Calculated properties

Calculations on the CaGeSe2 (110) surface [Pm] with r2SCAN+rVV10 yield a surface energy of 0.43 J/m².
With G0W0 with spin-orbit coupling, we obtain for Ba2ThZrO6 [C2/m] a calculated band gap of 5.72 eV.
Calculations on CuZn2InSe4 [I-42m] with DFT-HSE06 yield a highest vibration at Γ, without the longitudinal shift, in HSE06 of 219 cm⁻¹, a scattering efficiency of the strongest Raman line between 150 and 450 cm⁻¹ in HSE06 of 2002.4 10⁻⁹ per cm and steradian, a scattering efficiency of all the Raman lines between 150 and 450 cm⁻¹, longitudinal ones aside, in HSE06 of 3739.2 10⁻⁹ per cm and steradian, a share of the strongest Raman line between 150 and 450 cm⁻¹ in the spectrum's area, in HSE06 of 50 % and a strongest Raman line between 150 and 450 cm⁻¹ in HSE06 of 171 cm⁻¹.
Calculations on CsMnFeF6 [Imma] with r2SCAN+U yield a largest atomic moment of 4.18 μB, a magnetisation of 0.00 T and a lead of parallel spins over the best other order of -75 meV per magnetic atom.